Simulation summary

Within PBEsol, the (0 1 0) surface plane of VGeO₄ in Cmmm (12.9-Å-thick slab) is found to have a net spin moment of 0.16 μB per atom.

A neutral Bi-on-Sb antisite defect (Bi(Sb)) in a sheet of SnBiSbTe₄ (periodic cell with 28 atoms) was studied in PBE+D3 (remark: doubtful), where its E_vac − E_VBM equals 4.86 eV.

Within PBEsol, Cr₂C (dichromium carbide) in P-3m1 is found to have a volume of 9.5 Å^3/atom.

The (0 1 0) surface plane of cerussite (lead carbonate) in Pnma (5.2-Å-thick slab) was studied in SCAN, where its E_vac − E_VBM equals 6.98 eV.

Within PBEsol, a neutral Au vacancy (next to 2 Ag, 6 Au and 3 In) in Au3AgIn in P3m1 (30-atom cell) (remark: doubtful) is found to have a density of electronic states g(E) within roughly 0.4 eV on either side of the Fermi level of 0.306 states/eV per atom.

The (11-20) surface plane of TiMoC in P3m1 (7.5-Å-thick slab) was studied in r²SCAN+rVV10, where its WF equals 3.62 eV.

A neutral I-on-Bi antisite in demicheleite-(I) (BiSI) in Pnma (24-atom cell, from the pure elements) was studied in r²SCAN+D3(BJ), where its E_f equals 2.87 eV.

Within PBE, Sn₃S₂Se₄ in C2/m (remark: doubtful) is found to have an average electron effective mass of 0.37 m_0.

A neutral Fe-on-Se antisite in marcasite-type FeSe2 in Pnnm (24-atom cell, Se-rich) was studied in MACE-MPA-0 (machine-learned potential), where its E_f equals 3.29 eV.

Within PBE, the (1 1 1) surface plane of Al₂Ru in Fm-3m (13.3-Å-thick slab) is found to have a WF of 4.47 eV.

Within RPBE, Zn substituting for Li in LiMnAs in P4/nmm (1 in 8) (remark: doubtful) is found to have a density of electronic states g(E) within roughly 0.4 eV on either side of the Fermi level of 0.283 states/eV per atom.

A neutral H interstitial (Hᵢ) in L12 MnZn₃ (Mn-rich environment, 32 atoms per supercell) was studied in PBE (remark: not the ground state), where its E_f equals 0.45 eV.